Simulation summary

GGA-PBE predicts that the RuFe2(100) surface (Fmmm) (5.7 Å slab) has a density of states within about 0.2 eV of the Fermi level of 1.112 states/eV per atom, a spin polarisation near the Fermi level of -5.40 % and a largest spin moment on one atom of 2.793 μB.
r²SCAN gives the CsCl-type YCu(110) surface (12.1 Å slab) a density of states within about 0.2 eV of the Fermi level of 0.723 states/eV per atom.
GGA-PBE gives Ta2WMo3 (Amm2) a density of states within about 0.2 eV of the Fermi level of 0.515 states/eV per atom.
RPBE predicts that ε-tantalum nitride (P-62m) (remark: doubtful) has a density of states within about 0.2 eV of the Fermi level of 0.093 states/eV per atom.
GGA-PBEsol predicts that an atomically thin sheet of TaZrS4 (P2/m) (4-layer) has a density of states within about 0.2 eV of the Fermi level of 0.365 states/eV per atom.
r²SCAN gives the TaNbN(100) surface (P4/nmm) (4.7 Å slab) a density of states within about 0.2 eV of the Fermi level of 0.694 states/eV per atom.
r²SCAN gives an atomically thin sheet of 2H-tantalum disulfide (P6_3/mmc) (2-layer) a density of states within about 0.2 eV of the Fermi level of 0.727 states/eV per atom.
GGA-PBEsol predicts that the (11-20) surface of ZnSiSb2 (R3m) (10.7 Å film) has a density of states within about 0.2 eV of the Fermi level of 0.268 states/eV per atom.
WC gives L12 Fe3Ga (Pm-3m) a density of states within about 0.2 eV of the Fermi level of 0.533 states/eV per atom, a mean Fermi velocity of 2.609 10⁵ m/s, a spin polarisation near the Fermi level of -7.22 % and a largest spin moment on one atom of 2.326 μB. When Fe3Ga (Fm-3m) is measured, the ordered moment is 2.18 μB (for Fe, 298 K, site D).
GGA-PBEsol predicts that the CuTiO2(11-20) surface (R-3m) (5.8 Å slab) has a density of states within about 0.2 eV of the Fermi level of 0.629 states/eV per atom.
PBE+D3(BJ) predicts that TiTaS2Te2 (C2/m) has a density of states within about 0.2 eV of the Fermi level of 0.565 states/eV per atom.
WC predicts that the Ni3Cu2Al5(110) surface (P4/mmm) (4.1 Å slab) has a density of states within about 0.2 eV of the Fermi level of 0.422 states/eV per atom.
GGA-PBEsol predicts that the (10-10) surface of hcp Ag (P63/mmc) (12.3 Å film) has a density of states within about 0.2 eV of the Fermi level of 0.289 states/eV per atom.
GGA-PBE predicts that TaWSi4 (Cmmm) has a density of states within about 0.2 eV of the Fermi level of 0.232 states/eV per atom.
PBE+D3(BJ) gives an atomically thin sheet of AuInSe2 (R3m) (3-layer) a density of states within about 0.2 eV of the Fermi level of 0.180 states/eV per atom.
r²SCAN gives the (100) surface of CrPAs (C2/m) (3.6 Å film) (remark: doubtful) a density of states within about 0.2 eV of the Fermi level of 0.762 states/eV per atom.
LDA predicts that Mn3Ir (P6_3/mmc) has a density of states within about 0.2 eV of the Fermi level of 1.036 states/eV per atom.
r²SCAN gives the TiNbGe4(110) surface (F222) (4.3 Å slab) a density of states within about 0.2 eV of the Fermi level of 0.369 states/eV per atom.
GGA-PBEsol predicts that an atomically thin sheet of HfSeTe (P3m1) (5-layer) has a density of states within about 0.2 eV of the Fermi level of 0.225 states/eV per atom.
PBE+D3 predicts that NaIn2 (P6/mmm) has a density of states within about 0.2 eV of the Fermi level of 0.468 states/eV per atom and a mean Fermi velocity of 8.755 10⁵ m/s.
LDA predicts that MoRu3 (P6_3/mmc) has a density of states within about 0.2 eV of the Fermi level of 0.952 states/eV per atom.
GGA-PBEsol predicts that a (10-11) film of ThCu2 (about 10 Å thick) has a density of states within about 0.2 eV of the Fermi level of 0.831 states/eV per atom.
GGA-PBE predicts that the (010) facet of silicon carbide (SiC) (Cm) (5.6 Å slab) has a density of states within about 0.2 eV of the Fermi level of 0.259 states/eV per atom.
r²SCAN predicts that the (010) surface of AgAl3 (P2/c) (11.5 Å film) has a density of states within about 0.2 eV of the Fermi level of 0.342 states/eV per atom.
GGA-PBE predicts that an atomically thin sheet of iron(II) sulfide (FeS) (P4/nmm) (2-layer) (remark: doubtful) has a density of states within about 0.2 eV of the Fermi level of 0.525 states/eV per atom.
GGA-PBEsol gives the Ir2ZnSi2(0001) surface (P-3m1) (16.5 Å slab) a density of states within about 0.2 eV of the Fermi level of 0.354 states/eV per atom.
GGA-PBEsol predicts that the (100) surface of FeMoSi2 (P21) (9.3 Å film) has a density of states within about 0.2 eV of the Fermi level of 0.843 states/eV per atom, a spin polarisation near the Fermi level of 0.17 % and a largest spin moment on one atom of 1.494 μB.
rev-vdW-DF2 predicts that the TiGaSb(100) surface (Fdd2) (6.6 Å slab) has a density of states within about 0.2 eV of the Fermi level of 0.897 states/eV per atom.
r²SCAN+D3(BJ) gives the hcp lutetium(0001) surface (10.7 Å slab) a density of states within about 0.2 eV of the Fermi level of 2.143 states/eV per atom.
GGA-PBEsol predicts that Hf2TiCN2 (P3m1) has a density of states within about 0.2 eV of the Fermi level of 0.297 states/eV per atom, a shear modulus (Hill average) of 184.6 GPa, a Young's modulus (Hill average) of 450.7 GPa, an elastic constant C11 of 504.2 GPa, an elastic constant C12 of 134.8 GPa and an elastic constant C13 of 165.9 GPa.
GGA-PBEsol predicts that the ScCd3(0001) surface (P6_3/mmc) (7.2 Å slab) (remark: doubtful) has a density of states within about 0.2 eV of the Fermi level of 0.459 states/eV per atom.
GGA-PBE predicts that YInN2 (P4/mmm) (remark: doubtful) has a density of states within about 0.2 eV of the Fermi level of 0.034 states/eV per atom.